Calculated properties

SevenNet-l3i5 (machine-learned potential) gives Ge1 La1 Ni2 Sb1 (P4/nmm, #129) a volume of 19 Å³ per atom.